First-principles data

crystal, case, functional, remark, NQCC C_Q for ¹⁷O [MHz]
"InGaZnO₄ (amorphous, low density, 5.24 g/cm³)", "O atom (bonded to 2 Ga and 1 Zn; 3.46 Å from the defect) at an O vacancy holding one H (charge +1; as H on metal; the missing O was bonded to 1 In and 2 Zn; nearest metals Zn at 1.8 Å, In at 2.2 Å, Zn at 2.9 Å, Ga at 3.1 Å and Ga at 3.2 Å)", HSE06 on r2SCAN geometries, such values missed their lab check; a learned potential made the glass, 6.27